orthorhombic Ga2RhMg in Cmcm; DFT (r2SCAN); distance between the nearest rhodium and gallium atoms 2.56 Å; distance between the nearest magnesium and rhodium atoms 2.69 Å
rhombohedral Au3Ca4 in R-3m; DFT (r2SCAN); density of states at the Fermi energy 0.82 per eV per atom
cubic WFr2I6 in Fm-3m; r²SCAN+U+rVV10; valence-band separation Ev1 − Ev2 within the VBM spin channel 0.00 eV
monoclinic In2Zn4Zr3 in C2/m; DFT (r2SCAN); ρ × λ (worst axis) 28.8 ×10⁻¹⁶ Ω m²
monoclinic Fe2LiP3O10 in P21/m; r²SCAN+U shifted to the HSE06 gap; principal index of refraction at λ = 589 nm with vibration direction 21° from c 1.69; index of refraction at 589 nm along a principal axis tilted 28° from a 1.69; refractive index along the b axis at 589 nm 1.70
monoclinic ThK2SeS2 in C2/m; hybrid DFT (HSE06); calculated smallest direct band-gap energy Eg,dir 3.74 eV; calculated Eg^SOC 3.58 eV; calculated SOC-corrected minimum direct gap 3.69 eV
trigonal barium cobalt tantalate in P-3m1; hybrid DFT (HSE06); calculated smallest direct band-gap energy Eg,dir 3.85 eV; calculated Eg^SOC 3.69 eV
Y6Sb3AsSe2 in C2/m; r²SCAN+rVV10; unscreened free-electron (Drude) plasma energy 3.99 eV; lowest bulk plasmon energy 1.13 eV; above-plasmon transparency window width 0.01 eV; solar absorptance at zero transmittance 62 %; visible light transmittance of a 10 nm film 46 %; spectral width of the hyperbolic regime 0.00 eV
monoclinic ReKOBr4 in C2/m; r²SCAN+rVV10; average Bader charge of K 0.83 e; average Bader charge of Re 1.99 e; average Bader charge of O -1.00 e; average Bader charge of Br -0.46 e
CaLaPd2P2 in P63/mmc; DFT (r2SCAN); CIE 1976 lightness 66; CIE 1976 a* coordinate 4; b* -4; CIE 1976 a,b chroma 5
orthorhombic Sn3AlZr2 in Amm2; DFT (r2SCAN) (remark: metallic, and in good metals electrons carry most of the heat); K/μ 1.48; compressional wave velocity 5.04 km s⁻¹; transverse sound velocity 3.01 km s⁻¹; mean acoustic wave velocity 3.33 km s⁻¹; ΘD 355 K; minimum lattice thermal conductivity 0.79 W/mK
rhombohedral AgYOS in R-3m; DFT (r2SCAN); electron density-of-states effective mass 0.47 m_e; effective conduction band density of states (300 K) 8e+18 cm⁻³; spacing of the two lowest CBs 2.12 eV; hole effective mass 1.5 m_e; mdh* 3.2 m_e; effective density of states for holes at room temperature 1.4e+20 cm⁻³